{"compound": "Na2TaNbO6", "space_group": "Pm, #6", "method": "r²SCAN", "remark": "doubtful: it includes the strain energy of another functional's geometry", "ΔHf [eV per atom]": -2.81}